| Compound | Symmetry | Case | Theory | Remark | Result |
|---|---|---|---|---|---|
| Ti-doped tetragonal HfO2 (P42/nmc) with 3.12% of the cation sites substituted | - | stress-free, one quasi-random Hf31TiO64 cell | HSE06 on r²SCAN+rVV10 geometries | not checked against measurements | calculated band gap Eg (counting any defect levels) 5.2 eV |
| CdTe | F-43m | interstitial Cu at the intrinsic stacking fault on (111), charge +1 | r²SCAN | not checked against measurements | minimum segregation energy over sites in the planar fault, for the side of the polar fault on which the defect has the lower energy, negative if bound to the fault -0.036 eV |
| amorphous In-Ga-Zn-O (In:Ga:Zn = 1:3:2) | - | O atom (bonded to 2 Ga and 1 Zn; 3.67 Å from the defect) at an O vacancy holding one H (charge +1; as H on metal; the missing O was bonded to 3 Ga and 1 Zn; nearest metals Ga at 1.8 Å, Ga at 2.2 Å, Ga at 2.3 Å, Zn at 2.3 Å and Ga at 2.9 Å) | LAK on r²SCAN geometries | such values missed their lab check; a learned potential made the glass | ¹⁷O NMR quadrupolar coupling parameter C_Q 5.20 MHz |
| the reaction Sc(cyclo[CCHCHCHCH])* → Sc* + cyclo[CCHCHCHCH]* on Al/Sc-terminated Al3Sc(111) precovered with 10.3 N per nm² | - | 1.16 nm² cell | rev-vdW-DF2 | this method missed its lab check on clean surfaces' barriers; the surface itself rearranges; the layer rearranges into a higher form than its reference, and a lower one may exist; the barrier may be far too high, as the path may not begin at the reactant's lowest pose; the saddle has no imaginary mode on a rigid slab; may include a further rebuilding of the surface | forward activation barrier from the adsorbed reactant 1.25 eV |
| bare W(110) | - | reaction MoO2(acac)2 → MoO(acac)2* + O* (MoO2(acac)2 = bis(acetylacetonato)dioxomolybdenum), 1.48 nm² cell | r²SCAN+rVV10 | other bonds change too; the saddle may be that of another motion | q_Bader of the reacting W atom at the transition state 0.32 e; q_Bader of the reacting Mo atom at the transition state 1.59 e; q_Bader of the reacting O atom at the transition state -1.18 e |
| gaseous MoO2⁻ | - | quartet, anion of: molybdenum dioxide | B2GP-PLYP-D3(BJ)//ωB97X-D3(BJ) | the doublet is spin-contaminated, so the true gap may differ much | ΔEel(quartet → doublet) 0.36 eV |
| monoclinic P21/c Hf0.5Zr0.5O2 co-doped with Lu (12.5%) and Nb (12.5%) on the cation sublattice | - | stress-free, one quasi-random Hf12Zr12Lu4Nb4O64 cell | r²SCAN+rVV10 | - | β 99.1 deg; unit-cell volume per cation site 34.64 Å³ |
| the gas-phase dissociation MoO2Cl(NMe2) → MoOCl(NMe2) + O | - | - | r²SCAN-D4//ωB97X-D3(BJ) | not checked against measurements; a ground state's spin is unsure | BDE(0 K) 6.84 eV |